Computed values

LAK on r2SCAN geometries predicts that an O atom (bonded to 1 Ga and 3 Zn at 1.95 to 2.09 Å) in amorphous mixed oxide of indium, gallium and zinc in the atomic proportions 1:3:6 (melt-quench model no. 4, without defects) (remark: such values missed their lab check; a learned potential made the glass) has a ¹⁷O quadrupolar coupling constant C_Q of 4.32 MHz.

HSE06 on r2SCAN geometries predicts that an O atom (bonded to 2 In and 1 Zn; 3.54 Å from the defect) at an O vacancy (charge 0; the missing O was bonded to 1 In, 2 Ga and 1 Zn; nearest metals Ga at 1.5 Å, In at 1.9 Å, Zn at 2.0 Å, Ga at 2.4 Å and In at 3.2 Å) in amorphous In-Ga-Zn oxide (In:Ga:Zn = 2:1:3) (remark: such values missed their lab check; a learned potential made the glass) has a ¹⁷O quadrupolar coupling constant C_Q of -4.50 MHz.